Simulation summary

Q: What does r2SCAN+rVV10 give for the reaction Al(CH3)3(g) → Al(CH3)2* + CH3* (dissociative adsorption; Al(CH3)2 goes to the Sb atom and CH3 to the In atom) at two bonded surface atoms (bare In and bare Sb) on clean (110) surface of InSb (1.80 nm² cell)?
A: The q$_{Bader}$ of the reacting Sb atom at the TS is -1.02 e, the q$_{Bader}$ of the reacting In atom at the TS is 0.70 e, the q$_{Bader}$ of the reacting Al atom at the TS is 2.23 e and the q$_{Bader}$ of the reacting C atom at the TS is -0.43 e.